| Compound | Symmetry | Case | Method | Result |
|---|---|---|---|---|
| B₁₂Si₃Ta₈ | P-62m, No. 189 | - | DFT (r2SCAN) | magnetic moment per atom 0.00 Bohr magnetons per atom |
| SeZr₃ | P4₂/n, No. 86 | - | DFT (r2SCAN) | D_calc 7.10 g/cm3; energy relative to competing phases 5 meV/atom; crystal binding energy relative to isolated atoms 5.69 eV/atom; DOS(E_F) 0.66 per eV per atom |
| C₅Sc₈ | C2/m, No. 12 | (11-1) facet | DFT (r2SCAN) | surface energy 1.31 J/m² |
| O₄Pb₃ | P2₁/c, No. 14 | - | DFT (r2SCAN) | ε_elec from r2SCAN 5.32 |